KNaSrTaO4F in P21/c by DFT (r2SCAN) => calculated density 4.45 g cm⁻³, cohesion energy 5.61 eV atom⁻¹
zinc-blende boron antimonide by r2SCAN+rVV10 => calculated density 6.14 g cm⁻³, cohesion energy 4.25 eV atom⁻¹
ordered Hf₀.₅Ti₀.₅O₂ in C2, monoclinic by DFT (r2SCAN) => calculated density 6.31 g cm⁻³, energy relative to competing phases 37 meV per atom, cohesion energy 7.26 eV atom⁻¹ [experimental value: Hf0.5Ti0.5O2 (Pbcn): density 7.21 g/cm³]
TiO2 in Pm-3m by r2SCAN+rVV10 => calculated density 3.28 g cm⁻³, energy relative to competing phases 102 meV per atom, cohesion energy 6.82 eV atom⁻¹ [experimental value: TiO2 (phase not stated): density 4.23 g/cm³ (fully dense); TiO2 (rutile, P42/mnm): cohesive energy 458 kcal/mol]
ZnWN₂ in R3m, rhombohedral by DFT (r2SCAN) => calculated density 10.97 g cm⁻³, energy relative to competing phases 18 meV per atom, cohesion energy 5.18 eV atom⁻¹
Sc₃HgC in Pm3̄m, cubic by DFT (r2SCAN) => calculated density 6.26 g cm⁻³, energy relative to competing phases -64 meV per atom, cohesion energy 4.70 eV atom⁻¹, density of states at the Fermi energy 0.79 per eV per atom
Sc₁₈Zr₆TaAl₁₅C₃₂ in Cm, monoclinic by DFT (r2SCAN) => calculated density 4.32 g cm⁻³, cohesion energy 6.37 eV atom⁻¹, density of states at the Fermi energy 0.091 per eV per atom
CaHgMo2O8 in I-4 by r2SCAN+rVV10 => calculated density 6.07 g cm⁻³, energy relative to competing phases 14 meV per atom, cohesion energy 5.32 eV atom⁻¹
Ta₂TcB₂ in Cmmm, orthorhombic by DFT (r2SCAN) => calculated density 13.51 g cm⁻³, energy relative to competing phases -26 meV per atom, cohesion energy 7.67 eV atom⁻¹, density of states at the Fermi energy 0.29 per eV per atom
TaSeBr in C2/m, monoclinic, NM calculation by vdW-DF-cx => calculated density 8.18 g cm⁻³, density of states at the Fermi energy 0.292 per eV per atom
Ni₆Ru₂Al₇Si₂ in P3̄1m, trigonal by DFT (r2SCAN) => calculated density 6.33 g cm⁻³, energy relative to competing phases 55 meV per atom, cohesion energy 5.04 eV atom⁻¹, density of states at the Fermi energy 0.48 per eV per atom
MgGaAlO₄ in Imma, orthorhombic by DFT (r2SCAN) => calculated density 4.43 g cm⁻³, energy relative to competing phases 34 meV per atom, cohesion energy 5.59 eV atom⁻¹
CuMgSe₄O₁₀ in P1̄, triclinic by r2SCAN+U+rVV10 => calculated density 4.32 g cm⁻³, energy relative to competing phases 22 meV per atom
Lu6Nb3C8 in P1 by DFT (r2SCAN) => calculated density 9.74 g cm⁻³, energy relative to competing phases 21 meV per atom, cohesion energy 6.86 eV atom⁻¹, density of states at the Fermi energy 0.17 per eV per atom
MoSi₇Se₈S₇Cl in P1, triclinic by r2SCAN+rVV10 => calculated density 3.27 g cm⁻³, energy relative to competing phases 115 meV per atom, cohesion energy 4.07 eV atom⁻¹
Mn₁₅ReN₁₆ in Im3̄m, cubic by DFT (r2SCAN) => calculated density 6.91 g cm⁻³, energy relative to competing phases 48 meV per atom, cohesion energy 4.65 eV atom⁻¹, density of states at the Fermi energy 0.34 per eV per atom